1. aqueous conversion of [Hf(C3H6NO2)(OH)3(H2O)] (distorted octahedral, singlet, ligand bound by 1 amine N and 1 carboxyl O) to [Hf(C3H7NO2)(OH)4(H2O)] (octahedral, singlet, ligand bound by 1 carboxyl O, protonated at amine N), balanced by liquid water; ligand, in any protonation state: L-alaninate: r²SCAN-D4/SMD//B3LYP-D4 with no outer waters (remark: not checked against measurements) standard Gibbs energy change (ΔG°, 25 °C) 9.1 kJ/mol
2. aqueous conversion of [Cu(C2O4)(H2O)]⁻ (distorted T-shaped, singlet, ligand bound by 2 carboxyl O) to [Cu(C2O4)(H2O)2]⁻ (T-shaped, singlet, ligand bound by 1 carboxyl O), balanced by liquid water; ligand, in any protonation state: oxalate: ωB97M-V/SMD//B3LYP-D4 with no outer waters (remark: not checked against measurements) standard Gibbs energy change (ΔG°, 25 °C) 24.4 kJ/mol
3. aqueous conversion of [Cd(C2H6O7P2)(H2O)4] (octahedral, singlet, ligand bound by 2 phosphoryl O, protonated at alcohol O and phosphoryl O ×2) to [Cd(C2H6O7P2)(H2O)3] (trigonal bipyramidal, singlet, ligand bound by 2 phosphoryl O, protonated at alcohol O and phosphoryl O ×2), balanced by liquid water; ligand, in any protonation state: 1-hydroxyethane-1,1-diphosphonate: ωB97M-V/SMD//B3LYP-D4 with no outer waters (remark: not checked against measurements) standard Gibbs energy change (ΔG°, 25 °C) 7.0 kJ/mol
4. the aqueous conversion of [Ge(C4H4O6)(OH)2(H2O)] (trigonal bipyramidal, singlet, ligand bound by 1 alcohol O and 1 carboxyl O, protonated at alcohol O and carboxyl O) to [Ge(C4H4O6)(OH)2] (tetrahedral, singlet, ligand bound by 1 alcohol O and 1 carboxyl O, protonated at alcohol O and carboxyl O), balanced by liquid water; ligand, in any protonation state: L-tartrate: PBE0-D3(BJ)/SMD//B3LYP-D4 with no outer waters (remark: not checked against measurements) standard Gibbs energy change (ΔG°, 25 °C) 12.1 kJ/mol
5. aqueous conversion of [Mn(HO2)3(H2O)3]⁻ (distorted octahedral, sextet, ligand bound by 2 O and 1 OH, protonated at O ×2 and coordinated O) to [Mn(HO2)3(H2O)2]⁻ (trigonal bipyramidal, sextet, ligand bound by 3 O, protonated at O ×3), balanced by liquid water; ligand, in any protonation state: peroxide: ωB97M-V/SMD//B3LYP-D4 with no outer waters (remark: not checked against measurements) standard Gibbs energy change (ΔG°, 25 °C) -9.2 kJ/mol
6. aqueous conversion of [ZrF(OH)2(H2O)4]⁺ (pentagonal bipyramidal, singlet) to [ZrF(OH)2(H2O)5]⁺ (dodecahedral, singlet), balanced by liquid water: PBE0-D3(BJ)/SMD//B3LYP-D4 with no outer waters (remark: not checked against measurements) standard Gibbs energy change (ΔG°, 25 °C) 26.7 kJ/mol
7. aqueous conversion of [Hf(C6H5O2)(OH)(H2O)5]²⁺ (dodecahedral, singlet, ligand bound by 1 phenolic O and 1 phenolic OH, protonated at coordinated phenolic O) to [Hf(C6H4O2)(H2O)6]²⁺ (dodecahedral, singlet, ligand bound by 2 phenolic O), balanced by liquid water; ligand, in any protonation state: catecholate: LC-ωPBE-D3(BJ)/SMD//B3LYP-D4 with no outer waters (remark: not checked against measurements) standard Gibbs energy change (ΔG°, 25 °C) -8.2 kJ/mol
8. aqueous conversion of [CeF4(H2O)2]⁻ (distorted octahedral, doublet) to [CeF4(H2O)]⁻ (trigonal bipyramidal, doublet), balanced by liquid water: LC-ωPBE-D3(BJ)/SMD//B3LYP-D4 with no outer waters (remark: not checked against measurements) standard Gibbs energy change (ΔG°, 25 °C) -12.4 kJ/mol